Simulation summary

Zn₈S₅Se₃ (R3m), V_Zn⁰ center (site 8 of 8), relative to the pure elements, supercell of 48 atoms; PET-MAD-S 1.6 (machine-learned potential); E_f: 4.14 eV
In₂Ga₅AlP₈ (P3m1), Liᵢ⁰ center, relative to the pure elements, supercell of 48 atoms; vdW-DF2 (remark: doubtful: it includes the strain energy of another functional's geometry); E_f: 0.85 eV
BaSrSiO₄ (P2₁/m), V_O⁰ center (site 1 of 3), relative to the pure elements, supercell of 28 atoms; MACE-MPA-0 (machine-learned potential); E_f: 5.74 eV
TaNb₂MoS₈ (P6̄m2), Nbᵢ⁰ center, relative to the pure elements, supercell of 48 atoms; r2SCAN+rVV10 (remark: doubtful: the cell isn't fully relaxed); E_f: -2.37 eV
Mg2CdZn3O6 (Pm), neutral Cd interstitial, 24-atom cell, from the pure elements; PBEsol; E_f: 3.35 eV
TaNb₂AsP₂ (Imm2), V_Ta⁰ center (next to 6 P), relative to the pure elements, supercell of 48 atoms; PBEsol; E_f: 4.75 eV
ScRuGa (P6̄2m), Sc_Ru⁰ center, relative to the pure elements, supercell of 27 atoms; r2SCAN+SOC (remark: doubtful: it includes the strain energy of another functional's geometry); E_f: 0.90 eV
B₆N₃P₂As (P3m1), V_N⁰ center (site 3 of 3), relative to the pure elements, supercell of 48 atoms; SevenNet-0 (machine-learned potential) (remark: doubtful: the cell, or its vacuum, may be too small for this result); E_f: 1.82 eV
MgY3N (Pm-3m), neutral O interstitial, 40-atom cell, from the pure elements; HSE06 (remark: doubtful: it includes the strain energy of another functional's geometry); E_f: -5.27 eV
ScTiPd6 (P4/mmm), neutral Pd-on-Ti antisite, 32-atom cell, from the pure elements; HSE06 (remark: doubtful: it includes the strain energy of another functional's geometry); E_f: 3.24 eV
Ga₃Al₃PAs₅ (Pm), V_Al⁰ center (site 3 of 3), relative to the pure elements, supercell of 24 atoms; PBEsol+D3 (remark: doubtful: it includes the strain energy of another functional's geometry); E_f: 3.94 eV
LaAgZn₂ (Fm3̄m), V_La⁰ center, relative to the pure elements, supercell of 32 atoms; vdW-DF3-opt2 (remark: doubtful: it includes the strain energy of another functional's geometry); E_f: 1.19 eV
Mn₃Pt₁₂Sn (P4/mmm), V_Pt⁰ center (site 3 of 5), relative to the pure elements, supercell of 32 atoms; PET-OMat-S (machine-learned potential); E_f: 1.68 eV
Cr₃NbTi₂N₆ (P3m1), V_Cr⁰ center (site 2 of 3), relative to the pure elements, supercell of 48 atoms; r2SCAN (remark: doubtful: the cells may differ in a second way, such as a distortion that only some of them made, so their differences needn't come from the stated change); E_f: 1.71 eV
WRu₂Ni (P4/mmm), Nᵢ⁰ center, relative to the pure elements, supercell of 32 atoms; r2SCAN; E_f: 0.89 eV
YSc₇N₈ (Fm3̄m), V_Sc⁰ center (site 2 of 2), relative to the pure elements, supercell of 32 atoms; vdW-DF3-opt2; E_f: 9.99 eV